compound & symmetry & functional & frequency of the lowest Γ-point optical mode (negative values denote imaginary frequencies) [cm^-1] \\
\hline
CaIn2Bi2 & P63/mmc & PET-OMAD-S (machine-learned potential) & 15.58 \\